Q: What does HSE06 hybrid DFT give for trigonal MgSr₂Te₃ [P3̄m1] (P3m1 order with 17% unlike pairs)?
A: The computed E_gap is 1.89 eV.

Q: What does SCAN give for Sn3GeSi2 [C2221]?
A: The directionally averaged hole effective mass (harmonic mean) is 0.051 m_e and the energy relative to the I4̄m2 ordering is -0.462 meV per atom.